When the neutral fluorine interstitial in MgNi2O4 in No. 63 (42-atom cell) is calculated with r2SCAN, the largest shift of a host atom is 0.582 Å. We ran rMS-RPBEl on a neutral silver self-interstitial in KAgZrF6 in No. 149 (27-atom cell) and found that its net spin moment of the cell is 1 μB and its largest spin moment on one atom is 0.190 μB. When a germanium substitutional on arsenic in In3AlAsSb3 in No. 38 (1 in 4) is calculated with WC, the calculated gap between filled and empty levels is 0.000 eV. When a neutral zirconium self-interstitial in Sc3ZrSb2 in No. 115 (24-atom cell) is calculated with PBEsol (remark: doubtful: a label or description may not fit the structure that was computed), the density of states within about 0.4 eV of the Fermi level is 0.906 states/eV per atom. We ran HSE06 on neutral zirconium on the platinum site (next to 3 Se and 3 Te) in ZrPtSe2Te2 in No. 156 (36-atom cell, from the pure elements) (remark: doubtful: it includes the strain energy of another functional's geometry) and found that its formation energy is -1.27 eV. We ran PBEsol on a palladium substitutional on vanadium in zircon LuVO4 (1 in 6) and found that its net spin moment of the cell is 1 μB and its largest spin moment on one atom is 0.310 μB. We ran r2SCAN on a neutral chlorine self-interstitial in Cs2RbAlCl6 in No. 225 (30-atom cell) and found that its net spin moment of the cell is 1 μB and its largest spin moment on one atom is 0.541 μB. We ran optPBE-vdW on a neutral vacancy on the scandium sublattice in Sc3ZnO in No. 221 (40-atom cell) and found that its density of states within about 0.4 eV of the Fermi level is 0.617 states/eV per atom. When a neutral Mg-on-As antisite in MgRh6SiAs3 in P-6m2 (33-atom cell) is calculated with r2SCAN, the mean outward shift of the defect site's first shell of neighbours is 0.079 Å and the largest shift of a host atom is 0.100 Å. We ran OFR2 on Mo2Ir5Pt in Amm2 and found that its formation energy is -0.30 eV per atom. We ran PBEsol on a palladium substitutional on rhodium in WRh3 in No. 194 (1 in 18) and found that its substitution energy is 0.47 eV. We ran PBEsol+DMFT on the (100) surface of SmCoGe in Pnma (3.6 Å film) (remark: 4f levels left out) and found that its calculated band gap is 0.00 eV. When neutral antimony on the silver site in FrRb2Ag3Sb2 in No. 166 (32-atom cell, from the pure elements) is calculated with r2SCAN+rVV10 (remark: doubtful), the formation energy is 0.83 eV. When MgHfN2 in No. 166 is calculated with HSE06, the calculated band gap is 2.22 eV. We ran WC on the (001) surface of LuPO4 in I41/a (5.5 Å film) and found that its ionization energy is 7.14 eV. When the neutral hydrogen interstitial in NaBiHf2O6 in No. 146 (40-atom cell) is calculated with r2SCAN, the calculated widest gap near the Fermi level is 2.108 eV and the calculated gap between filled and empty levels is 0.774 eV.